At the PBEsol level, a neutral boron interstitial defect in Rh2MnZr in P4/mmm (supercell size: 32 atoms) (remark: not the ground state) shows an electronic DOS in a window of about ±0.4 eV centered on the Fermi energy of 0.526 states/eV per atom, a spin polarisation near the Fermi level of -23.58 %, a total magnetic moment per cell of 34.29 μB and a maximum spin magnetic moment on a single atom of 3.788 μB.

According to mBEEF, P substituting for S (site 1 of 3) in PdNb2S6 in C2/m (1 in 18) has an electronic DOS in a window of about ±0.4 eV centered on the Fermi energy of 0.149 states/eV per atom.

At the PBEsol level, a neutral Co vacancy in CoCuAl in P21/m (24-atom cell, from the pure elements) shows an E_form of 0.9 eV.

At the PBEsol level, the (0 0 1) surface of ordered RhAs0.5Sb0.5 in P21/c (5.8 Å thin film) shows a computed energy gap of 0.0 eV.

According to r2SCAN, the (110) surface of SnPtGe in F-43m (4.4 Å film) has a vacuum work function of 4.5 eV.

At the HSE06 level, the (1 0 0) surface of RbCl3 in P-1 (11.0 Å thin film) shows a valence band maximum below the vacuum level of 7.7 eV.

At the SevenNet-0 (machine-learned potential) level, Cs2SbOF5 in I4mm shows a Voigt–Reuss–Hill shear modulus of 5.30 GPa, a Young's modulus (Voigt–Reuss–Hill average) of 13.80 GPa, a second-order elastic constant C11 of 17.90 GPa, a second-order elastic constant C12 of 8.20 GPa, a second-order elastic constant C13 of 8.15 GPa and a second-order elastic constant C33 of 19.70 GPa.

At the r2SCAN level, Pb2Sc in P21/m shows a K_0 of 58 GPa.

According to PBEsol, the neutral iron vacancy (site 1 of 4) in Ni2PtCo3Fe4 in Amm2 (supercell size: 50 atoms) has an average outward displacement of the defect's nearest neighbors of -0.036 Å and a maximum host-atom displacement of 0.119 Å.

At the TM level, the (1 0 0) surface of Zn2AuLaGe in I4mm (4.2 Å thin film) (remark: doubtful: it includes the strain energy of another functional's geometry) shows a surface energy γ of 1.4 J m⁻².

According to rev-vdW-DF2, the (11-20) surface of Sn2PbSe2Te in P3m1 (4.3 Å thin film) (remark: doubtful: it includes the strain energy of another functional's geometry) has a surface energy γ of 0.3 J m⁻².

According to PBEsol, Li substituting for Zn (site 1 of 3) in HgZn5Te6 in R3 (1 in 10) has a computed max. energy gap near E_F of 0.886 eV and a computed occupied-unoccupied gap of 0.000 eV.

According to r2SCAN, the neutral arsenic vacancy (site 2 of 3) in Ga7As3Sb4 in Cm (supercell size: 42 atoms) (remark: doubtful: a label or description may not fit the structure that was computed) has an average outward displacement of the defect's nearest neighbors of -0.639 Å.

According to r2SCAN, the neutral silicon vacancy (3-fold site) in PtLaSi2 in Cmcm (supercell size: 32 atoms) has an electronic DOS in a window of about ±0.4 eV centered on the Fermi energy of 0.357 states/eV per atom.

According to r2SCAN, ZnSnSe2 in P63mc has an electron band mass of 0.40 m_e.

At the HISS level, the (010) surface of Cu2HgSiSSe3 in Cm (8.0 Å film) shows a computed min. direct gap of 2.426 eV.